We ran HSE06 on PdNi$_2$Na$_3$O$_6$ (No. 12) and found that its magnitude of the largest Ni magnetic moment within atomic spheres is 1.45 μB.
We ran HSE06 on FeLiF$_6$ (No. 102) and found that its magnitude of the largest Fe magnetic moment within atomic spheres is 2.54 μB.